DFT results

Calculations on P at the Σ11 (113)[1-10] symmetric tilt grain boundary in fcc Rh (interstitial, 2.78 solute atoms/nm²) with DFT (r2SCAN) yield a minimum P–Rh separation of 2.18 angstrom, a Bader-analysis charge state of the phosphorus solute (negative = electrons gained) of 0.33 e and a segregation-induced normal expansion of the grain boundary, relative to the undecorated boundary of 0.26 angstrom.